r2SCAN meta-GGA run on amorphous Nb1O1.52N0.65 on 4H-SiC (remark: a learned potential made the glass) finished: insulator mass density ρ = 4.02 g/cm³, optical dielectric constant of the insulator = 5.09
r2SCAN+rVV10 run on P2/c ZnWO4(010) on P3121 AlAsO4(01-12) finished: shortest distance across the interface = 1.82 Å
r2SCAN+rVV10 with HSE06 band edges run on ZrSeS/Bi2Te2S heterobilayer (remark: this method failed a lab check: barrier for holes) finished: VBM of Bi2Te2S relative to ZrSeS = 0.505 eV
r2SCAN+rVV10 with HSE06 band edges run on trigonal Te(10-10)/cubic Tl2PtCl6(111) interface finished: VBM of Te relative to Tl2PtCl6 = 2.31 eV, CBM of Te relative to Tl2PtCl6 = 0.157 eV
r2SCAN+rVV10 run on Fdd2 Y3Ge5(010) on P-3m1 CaCd2P2(0001) (remark: this method failed a lab check: work of separation) finished: ideal work of separation (W_sep) = 1.13 J/m^2
r2SCAN+rVV10 run on B3 zinc(II) oxide finished: W_ad on Ag(111) (r²SCAN+rVV10) = 1.13 J/m^2, Ag(111) interface energy σ_int from r2SCAN+rVV10 = 1.40 J/m^2, wetting ratio with the silver (111) surface calculated using r2SCAN with the rVV10 van der Waals correction = 0.48
r2SCAN+rVV10 run on Fm-3m BaF2(110) on R-3m TlBiS2(10-14) finished: ideal work of separation (W_sep) = 0.509 J/m^2, shortest distance across the interface = 2.77 Å, interface dipole potential step ΔV = -1.10 eV
r2SCAN+rVV10 run on CsCl-type SmRh(110)/cubic AlAs(110) stack (remark: this method failed a lab check: work of separation) finished: ideal work of separation (W_sep) = 1.88 J/m^2
r2SCAN+rVV10 with HSE06 band edges run on rhombohedral MoS2(0001) covered by ZrSi2-type HfGe2(010) (remark: this method failed a lab check: a barrier's change between two metals on one substrate) finished: E_c − E_F at the interface = 0.397 eV, E_F − E_v at the interface = 1.01 eV
r2SCAN+rVV10 run on glaserite-type tripotassium sodium diselenate finished: B_0 = 38 GPa
r2SCAN+rVV10 run on orthorhombic AlGaN2(100) [wurtzite (11-20)]/tetragonal Ca3BN3(110) stack finished: ideal work of separation (W_sep) = 1.82 J/m^2, shortest distance across the interface = 1.98 Å, interface dipole potential step ΔV = 2.82 eV
r2SCAN+rVV10 run on rhombohedral Zr3O(0001)/rhombohedral Bi2Te2S(0001) stack (remark: this method failed a lab check: work of separation) finished: ideal work of separation (W_sep) = 2.08 J/m^2
r2SCAN+rVV10 run on cubic GaAs(110)/tetragonal CuInSe2(110) stack finished: ideal work of separation (W_sep) = 1.33 J/m^2, shortest distance across the interface = 2.35 Å, interface dipole potential step ΔV = -0.0833 eV
r2SCAN+rVV10 run on hexagonal WN(0001)/fcc Al(111) stack finished: ideal work of separation (W_sep) = 5.25 J/m^2, shortest distance across the interface = 2.75 Å, contact potential difference V_CPD = 1.25 eV
r2SCAN+rVV10 run on tetragonal InGaSb2(100) [zincblende (110)]/cubic CdTe(110) stack finished: ideal work of separation (W_sep) = 0.917 J/m^2, shortest distance across the interface = 2.71 Å, interface dipole potential step ΔV = -0.0372 eV
HSE06 with spin–orbit coupling run on Hg0.1875Cd0.8125S0.5Se0.5/Mg0.5Zn0.5Te heterojunction, pseudomorphic on ZnTe(110) finished: CBM of Mg0.5Zn0.5Te relative to Hg0.1875Cd0.8125S0.5Se0.5 = 1.78 eV, VBM of Hg0.1875Cd0.8125S0.5Se0.5 relative to Mg0.5Zn0.5Te = -0.621 eV, calculated E_g(Hg0.1875Cd0.8125S0.5Se0.5) = 1.25 eV, calculated E_g(Mg0.5Zn0.5Te) = 2.40 eV